Calculated properties

According to LDA, a 2D slab of GeTiO3 has a computed widest gap in the density of states around EF of 1.668 eV and a computed energy gap between occupied and unoccupied states of 1.668 eV.

At the LDA level, a (100) surface slab of TaWMo (about 8 Å thick (on the ordered crystal's own axes), with Nb for the outermost Mo) shows a near-Fermi-level density of states (DOS, window half-width ≈ 0.2 eV) of 1.107 states/eV per atom.

At the PBEsol level, the (001) surface of B33 ZrNi (No. 63) (10.1 Å film) shows an electron work function of 3.96 eV.

At the LDA level, the (110) surface of MnS (No. 225) (8.5 Å film) (remark: doubtful) shows a near-Fermi-level density of states (DOS, window half-width ≈ 0.2 eV) of 0.857 states/eV per atom and a spin polarization near the Fermi level of -35.26 %.

According to WC, the (10-10) surface of FeCo2Si6 (P-3m1) (9.8 Å film) (remark: doubtful) has an electron work function of 4.70 eV.

At the PBE level, Se at the Cl position (Se(Cl)) in LiCl (No. 156) (1 in 18) shows a substitution energy of 3.40 eV.

At the PBE level, the (010) surface of ordered Sn0.5Ge0.5 (No. 11) (4.4 Å film, hydrogen-capped) shows a nucleus-to-nucleus film thickness excluding hydrogen atoms of 2.230 angstrom and a smallest separation between two non-hydrogen atoms of 2.454 angstrom.

According to PBE+D3(BJ), CaCdF4 (No. 59) has a volume of 13.6 Å^3/atom.